First-principles data

crystal	space group	case	theory	remark	result
Al(CH3CH(CH2)CH3)3 adsorbed on Al/Ni-terminated NiAl(110) precovered with 1.2 iPr-dad per nm²	-	1.64 nm² cell, iPr-dad: 1,4-diisopropyl-1,4-diazabutadiene	RPBE//rev-vdW-DF2	the same calculation in rev-vdW-DF2 missed its lab check on clean surfaces	ΔE_ads (negative for stable adsorption) 1.34 eV
diamond cubic Si	Fd-3m	gallium-iron pair (Ga_Si–Fe_i), net magnetization 4 μB (q = +1), 3 μB (q = 0)	DFT (r2SCAN)	such values missed their lab check	reorganisation energy λ for q = +1, starting at the q = 0 equilibrium geometry 0.06 eV; HR factor, q = +1, starting at the q = 0 geometry 3.4; effective mode energy in charge state +1, one-dimensional +1/0 configuration coordinate 17 meV; reorganisation energy λ for q = 0, starting at the q = +1 equilibrium geometry 0.07 eV; HR factor, q = 0, starting at the q = +1 geometry 3.9; effective mode energy in charge state 0, one-dimensional +1/0 configuration coordinate 18 meV
gas-phase oxidative addition of GeH4 to Rh(CH2CHCH2)(CO)2 to form RhH(CH2CHCH2)(GeH3)(CO)2	-	-	transition-state theory with Eckart tunneling on ωB97M-V//ωB97X-D3(BJ)	this method missed its lab check on rates; part of the path wasn't followed, so the barrier may be higher; may be far slower at low pressure	log10 of the bimolecular rate constant in cm³/(molecule·s) at 100 °C (high-pressure limit) -15.4; log10 of the bimolecular rate constant in cm³/(molecule·s) at 200 °C (high-pressure limit) -15.1; log10 of the bimolecular rate constant in cm³/(molecule·s) at 300 °C (high-pressure limit) -14.8; log10 of the bimolecular rate constant in cm³/(molecule·s) at 400 °C (high-pressure limit) -14.6
amorphous HfO2 with a surface OH density of 6.7 nm⁻²	-	band of the O-H stretch of OH bonded to Hf (one mode per cell) at the reacting site before the step O-H* + HfCl4 → O-HfCl3* + HCl, 1.2 nm² surface cell	r2SCAN+rVV10	one small patch, and a learned potential made the glass	mean length of the bonds involved in the stretch 0.959 Å; Cartesian interatomic force constant along the bond 50.8 eV/Å²
rhombohedral LaAlO3	-	silicon-vacancy pair (SiAl–VO), ground-state structure at each charge state q	DFT (r2SCAN)	rough, as the host's stress is far from linear; the pair may not be bound; not checked against measurements	minimum principal component of the elastic dipole tensor, charge state +3, Fermi level at the valence band maximum (positive for expansion) -3.3 eV; intermediate principal value of the elastic dipole tensor (positive = expansive) for charge state +3, Fermi level at the VBM -1.8 eV; largest principal value of the elastic dipole tensor in charge state +3 with the Fermi level at the VBM (positive for lattice expansion) 1.3 eV
4H-SiC	P63mc	beryllium-fluorine pair (BeSi–FC), 4H polytype, charge 0, spin 1/2, on the hexagonal site of Si and the quasi-cubic site of C, about C1 symmetry, nucleus: Si with 4 C at 1.87 to 1.89 Å, 2.92 Å from the atom with the most spin	hybrid DFT (HSE06)	this charge is never the stable one; the isotropic part lacks core polarization	isotropic hyperfine constant a(²⁹Si) -42.7 MHz; ²⁹Si anisotropic hyperfine parameter b (with A∥ = a + 2b) -2.08 MHz
amorphous InGaZnO_x (In/Ga/Zn molar ratio 1/3/2)	-	O atom (bonded to 2 Ga and 2 Zn; to 1 Ga and 2 Zn without the defect; 3.88 Å from the defect) at interstitial H (charge -1; as a hydroxyl; nearest metals Ga at 2.5 Å, Zn at 2.5 Å, Zn at 2.6 Å, Ga at 2.7 Å and In at 2.9 Å)	DFT (r2SCAN)	such values missed their lab check; a learned potential made the glass; metals trap two of the electrons, and in HSE06 such forms are almost never as stable as charge +1; includes a lasting rearrangement of the glass	¹⁷O quadrupole coupling constant (C_Q) 2.85 MHz; EFG tensor asymmetry 0.78
the fourth transition state in the aqueous cleavage of the Y-O bond of YCl2(H2O)-OY(OH)2(H2O) (a cluster model of Y2O3) by H3PO4	-	3 further explicit waters, etchant at 1 mol/L, a path on which the metal first binds the new group; at this point: Y-O breaks	ωB97M-V/SMD//B3LYP-D4	-	WBI(Y–O_leaving) 0.09; IAO charge on the central Y atom 1.24 e; IAO charge q(O) of the leaving atom -0.67 e
zinc-blende GaP	F-43m	interstitial C, in the lowest form on its migration path	DFT (PBEsol)	not checked against measurements	defect relaxation volume in charge state +2 at EF = E_VBM 14.4 Å³; relaxation volume of the defect with charge +2, electron chemical potential at the CBM 7.7 Å³
aqueous Ga-As scission with HCl as the etching species (Ga(OH)2(H2O)-AsH2 cluster for GaAs)	-	route starting with metal binding of the new group, in 1 M pre-associated etchant with 3 extra explicit solvent waters	ωB97M-V/C-PCM//B3LYP-D4	this method missed its lab check; includes the metal's uptake of water; the metal may hold too few waters	G(reactant complex) − G(separated reactants) at 25 °C -33.0 kJ mol⁻¹; relative Gibbs energy of TS1 (Ga-Cl formation, 25 °C, separated reactants taken as zero) -28.3 kJ mol⁻¹; ΔG for forming the first intermediate, with the bond unbroken and a new non-water ligand on the metal, from the separate reactants at 25 °C -68.3 kJ mol⁻¹; TS2 free energy referenced to the free reactants (H-transfer step, T = 25 °C) 25.1 kJ mol⁻¹; Gibbs free energy change at 25 °C from the separated reactants to the second intermediate, with the bond intact and a new non-water ligand on the metal center -20.9 kJ mol⁻¹; Gibbs energy ΔG of the post-reactive complex relative to the reactants at infinite separation (25 °C) -44.7 kJ mol⁻¹
Re	P63/mmc	yttrium substitutional (YRe)	DFT (r2SCAN)	not checked against measurements; may not be converged with the cell's size	solution energy of Y relative to bulk Y 2.89 eV
the gas-phase dissociative ionization e⁻ + SbCl2(NHtBu) → SbCl2⁺ + NHtBu + 2 e⁻	-	-	ωB97M-V//ωB97X-D3(BJ)	not checked against measurements	thermochemical onset at 0 K 11.03 eV
La-V co-doped m-Hf0.5Zr0.5O2 (P21/c), 9.38 cat% La and 9.38 cat% V	-	fully relaxed, single Hf13Zr13La3V3O64 SQS	r2SCAN+rVV10	-	effective coordination number of V 4.4; mean bond length of vanadium atoms 1.808 Å; effective coordination number of O 3.0; mean bond length of oxygen atoms 2.084 Å
H atom transfer from adsorbed AlH3 to the Al-terminated Ni2Al3(10-11) surface, leaving AlH2*	-	-	rev-vdW-DF2	this method puts whole depositions too far uphill	reaction energy for separately adsorbed reactants and products 0.01 eV
NbB2	P6/mmm	substitutional silicon impurity at the boron site (SiB)	DFT (r2SCAN)	-	Bader charge on Si 0.98 e; Si magnetic moment 0 μ_B; relaxation volume 8.7 Å³; minimum Si-B distance 1.94 Å; minimum Si-Nb distance 2.51 Å
SiF(CH3)3* → Si(CH3)3* + F* on Pt(111)	-	-	optB88-vdW//rev-vdW-DF2	not checked against measurements	reaction energy for separately adsorbed reactants and products 1.07 eV
In-Ga-O in the amorphous phase (In:Ga at. ratio 1:2)	-	O atom (bonded to 1 In and 2 Ga; 3.94 Å from the defect) at interstitial H (charge -1; as H on metal; nearest metals In at 1.9 Å, In at 2.0 Å, Ga at 3.2 Å, Ga at 3.2 Å and In at 3.5 Å)	DFT (r2SCAN)	not checked against measurements; a learned potential made the glass; usually not the lowest form at this charge; includes a lasting rearrangement of the glass; without the cell's charged background, about 0.2 eV higher per unit of positive charge; with the core hole its sign may differ	initial-state O 1s binding energy relative to the average for oxygen in the defect-free film 0.22 eV; initial-state ΔBE(O 1s) vs. the same atom without the defect 0.07 eV
amorphous SiO2 capacitor with TaN(001) electrodes and 4.0 excess O atoms per nm²	-	O atom (bonded to 1 Si at 1.60 Å and 1 Ta at 1.88 Å with an angle of 176°; 3.1 Å from the defect's centre; 1.8 Å into the amorphous SiO2 from the electrode's outer plane) at O on N's site (in the electrode's outer plane) in a stack	LAK ΔSCF on r2SCAN geometries	atoms' shifts narrowly missed their lab check; one small model of the interface	O 1s core-level shift relative to the same atom in the defect-free structure 0.20 eV
diffusion of the pair of substitutional Sb and a vacancy on Si sites along the coincidence interface of C54 TiSi2(001) with Si-terminated 3C-SiC(111)	-	3:7 surface cell match, 10.7° rotation, SiC strained by 1.6% and 1%, a < b < c setting	RPBE	the same calculation in r2SCAN missed its lab check; an idealized interface	ΔE_seg (reference: same defect in bulk TiSi2, negative = segregation favored) -1.89 eV
Si dangling bond with three Si back-bonds in the near-interface region of Si(001) covered by HfSiO4	-	0.6 Å into the Si from interface 1, the upper (001) face of Si against HfSiO4, total charge 0, reaction: Si-H + H′2 → Si-H′ + HH′	RPBE	one path at one site in one model; the same calculation in HSE06 missed its lab check	activation energy of the forward reaction 1.46 eV; reverse energy barrier 1.46 eV; EFS − EIS 0.00 eV
AlN(10-10) with NH2 and H coadsorbed on all surface Al and N sites, respectively (one per site)	-	reaction N-AlMeCl* + H → N-AlCl* + CH4 (ligand's removal by a hydrogen atom; following N-H* + AlMe2Cl → N-AlMeCl* + CH4; the grafted Al is bonded to one N and one NH2 of the surface), cell area 0.93 nm²	transition-state theory on rev-vdW-DF2//r2SCAN+rVV10	not checked against measurements	log10 of the barrier-crossing rate in s⁻¹ per vacant site from the gas phase at 100 °C and 1 Torr -2.4; log10 of the barrier-crossing rate in s⁻¹ per vacant site from the gas phase at 200 °C and 1 Torr -0.7; log10 of the barrier-crossing rate in s⁻¹ per vacant site from the gas phase at 300 °C and 1 Torr 0.4; log10 of the barrier-crossing rate in s⁻¹ per vacant site from the gas phase at 400 °C and 1 Torr 1.1
(101)-oriented alpha-cristobalite SiO2 with 4.9 Q3 Si-OH surface sites per nm²	-	band of the antisymmetric Ru-C stretch of CH bonded to two C and Ru (mixed with the skeletal bend at CH bonded to two C and Ru; one mode per cell) at the reacting site before the step O-Ru(C5H5)* + HCOOH → O-Ru(O2CH)* + CpH (earlier: RuCp2 binds at O-H and loses Cp as CpH), 1.6 nm² surface cell	rev-vdW-DF2	not checked against measurements	IR band intensity per simulation cell (electric field along the surface normal) 1.8 km/mol
phosphosilicate glass (PSG) with P:Si = 1:8 (Si32P4O74 model)	-	reaction P-O + H2S → P-SH + H-O of one molecule with one P-O bond, one 1.58 Å bond taken as typical, in a 132° P–O–P linkage with 4 O on the attacked P and 2 P on the leaving-group O, reactant state with the molecule nearby	r2SCAN+rVV10	the glass is a bond-switching model	leaving-group distance d(P–O_lg) at the attacked P 1.57 Å; d(P–S) between the attacked atom and the S from the molecule 4.21 Å; d(S_molecule–H_transferred) 1.33 Å; distance d(O–H) between the leaving and transferred atoms 4.25 Å
In-Zn-O in the amorphous phase (In:Zn at. ratio 5:1)	-	O atom (neighbours In at 2.18 Å (which has 6 O), In at 2.23 Å (5 O), In at 2.28 Å (6 O), In at 2.29 Å (6 O)), defect-free quenched configuration #5, spectral broadening 1 eV, measured ZnO peak used as the energy calibration standard	LAK with a full core hole on r2SCAN geometries	such values missed their lab check; a learned potential made the glass	oxygen K-edge XAS onset (0.25 Mb cross-section threshold) 531.36 eV; spectral centroid Ec of the oxygen K-edge absorption in the range 528 to 548 eV 537.97 eV; 1st peak energy in O K-XANES (of 3 peaks) 533.8 eV; position of the 2nd of 3 oxygen K-edge absorption peaks 537.3 eV; O K-edge XANES peak position (peak 3 of 3) 544.7 eV
W(110)-(2×1)-O (θ = 1/2, 3-fold hollow sites)	-	N atom (in H3N2; bonded to H and N, and to 2 W of the surface) of the adsorbed product of the step N2H4 → NHNH2* + H* (N2H4 dissociates at a bond to H), adsorbate coverage of 0.88 per nm²	r2SCAN on r2SCAN+rVV10 geometries	the product may have lower forms	ground-state q_Bader(N) -0.88 e; atoms-in-molecules (AIM) charge on N with the core vacancy present and its charge counted -0.93 e; increase in the adsorbate's Bader electron population with the core hole (an overestimate of the charge transfer) 0.56
MgF2 (110)	-	top Mg atom (originally bonded to 5 F) carrying 1 Me2amd (the surface has 1 F fewer; Me2amd = N,N'-dimethylacetamidinate), 1.58 nm² supercell	r2SCAN+rVV10	-	Bader charge on Mg 1.78 e; combined Bader charge of the ligands -0.82 e; Δz(Mg), outward positive 0.12 Å; shortest magnesium–surface bond length 2.00 Å; no. of Mg-surface bonds left 5
amorphous InGaZnO4 quenched at 270 K/ps	-	O atom (bonded to 1 In, 1 Ga and 2 Zn; 3.08 Å from the defect) at an O vacancy (charge +2; the missing O was bonded to 1 In, 1 Ga and 1 Zn; nearest metals Zn at 1.9 Å, In at 2.2 Å, Zn at 2.5 Å, Ga at 3.1 Å and Zn at 3.4 Å)	DFT (r2SCAN)	such values missed their lab check; a learned potential made the glass; includes a lasting rearrangement of the glass	¹⁷O quadrupole coupling constant (C_Q) -2.21 MHz; EFG tensor asymmetry 0.82
a single Bi adatom at a B step (with a triangular microfacet) of Ag(111)	-	-	DFT (PBEsol)	-	adatom energy at the step bottom relative to the terrace -0.629 eV
reaction MoH2Cp2* → MoH2(Cp)* + (Cp)* on Mo(110) precovered with 4.6 NH per nm²	-	supercell area of 1.75 nm²	harmonic transition-state theory on r2SCAN+rVV10//rev-vdW-DF2	the same calculation in rev-vdW-DF2 missed its lab check on clean surfaces' barriers; an adsorbate's ring lies on the surface, and has nearly left its metal; may be too fast, as any rise to the separated fragments isn't counted	log10(k1/s⁻¹), forward step, T = 200 °C 8.6; log10(k1/s⁻¹), forward step, T = 300 °C 9.4; log10(k1/s⁻¹), forward step, T = 400 °C 10.0
amorphous In-Ga-Zn oxide (In:Ga:Zn = 3:2:1)	-	O atom (bonded to 3 In and 1 Zn; 3.35 Å from the defect) at an O vacancy (charge 0; the missing O was bonded to 1 In and 2 Ga; nearest metals Ga at 1.5 Å, In at 1.9 Å, Ga at 2.2 Å, Ga at 3.4 Å and Ga at 3.5 Å)	LAK on r2SCAN geometries	such values missed their lab check; a learned potential made the glass	¹⁷O quadrupole coupling constant (C_Q) -2.05 MHz
one Br atom on free-standing graphene with a divacancy whose 4 rim atoms are replaced by N and O in turn	-	-	HSE06-D3(BJ) on r2SCAN+rVV10 geometries	barely checked against measurements	Eb (most stable site, vs. free atom, positive when bound) 0.94 eV; adsorption energy vs ½ Br2 at the lowest-energy site 0.21 eV; energy of the most stable site referenced to the pristine-sheet adatom -0.35 eV
InAl3As4	P-43m	substitutional lithium impurity at the aluminum site (LiAl), ordered phase of the alloy	DD-RSH-CAM	may be too deep; not converged with the cell's size	acceptor ionization energy (0/-1) 0.44 eV; (0/-1) charge transition level below the CBM 1.81 eV; (-1/-2) charge transition level above the VBM 0.68 eV; (-1/-2) charge transition level below the CBM 1.57 eV